Simulation summary

Q: What does r²SCAN give for MgZr2Zn2 (P4/mbm)?
A: The worst-axis resistivity scaling figure of merit ρ0 × λ is 25.9 ×10⁻¹⁶ Ω m².

Task: estimate the r²SCAN result for Zr2Ru5GeSi2 (P4/mbm).
Answer: Zr 4d orbital occupancy per atom 2.9, DOS-weighted average of E − EF over occupied Zr 4d states -2.77 eV, Ru 4d orbital occupancy per atom 7.5, DOS-weighted average of E − EF over occupied Ru 4d states -2.87 eV, Ge 4s orbital occupancy per atom 1.3 and DOS-weighted average of E − EF over occupied Ge 4s states -9.71 eV

Task: estimate the r²SCAN result for Pd5AgAs2 (Immm).
Answer: As 4p orbital occupancy per atom 3.4 and DOS-weighted average of E − EF over occupied As 4p states -4.63 eV

Q: What does r²SCAN+SOC give for Ca2ScGaS5 (Cmc21)?
A: The valence-band spin splitting is 0.00 meV, the VB spin-splitting coefficient α is 0.06 eV Å and the CB spin splitting is 0.00 meV.

Task: estimate the r²SCAN result for Na2CeTiSe4 (P2/m).
Answer: calculated E_gap 0.20 eV

Q: What does r²SCAN give for BaLa3In4 (Pmma)?
A: The closest La–In contact distance is 3.35 Å and the closest Ba–In contact distance is 3.60 Å.

Task: estimate the HSE result for C3H7NO (P-1).
Answer: calculated E_gap 5.72 eV

Q: What does r²SCAN give for FeCuP (P4/nmm)?
A: The volume-normalized absorption cross section of a small nanosphere in water (400–700 nm) is 15 μm²/μm³ and the volume-normalized absorption cross section of a small nanosphere in water (700–1350 nm) is 3.8 μm²/μm³.

Q: What does r²SCAN give for Zr2Au4Al3 (Cmce)?
A: The electronic density of states N(EF) with SO coupling is 0.52 per eV per atom.

Task: estimate the r²SCAN result for GdRhIn (P-62m).
Answer: ΔHf -0.79 eV/atom

Task: estimate the r²SCAN result for SrTaTeO6 (P-31c).
Answer: Sr-4d N(EF) per eV per Sr atom 0.064, Ta-5d N(EF) per eV per Ta atom 0.57, Te-5s N(EF) per eV per Te atom 1.02, Te-5p N(EF) per eV per Te atom 0.022 and O-2p N(EF) per eV per O atom 0.29

In the lab, SiO2 (cristobalite) shows a cohesive energy of 1845 kJ/mol. In the lab, SiO2 (low moganite, C2/c) shows a density of 2.62 g/cm³ (298 K, crystallographic).
Q: What does r²SCAN give for SiO2 (Cmce)?
A: The distance to the convex hull is 20 meV/atom, the cohesive energy Ec is 6.45 eV/atom and the mass density is 1.94 g cm⁻³.